Computed values

Formula  Symmetry  System  Method  Classical barrier to nonradiative capture (hole capture at charge 0) [eV]
monoclinic ScVTe2O8  #14  molybdenum-for-vanadium substitution  r2SCAN+rVV10 with HSE06 band edges  1.21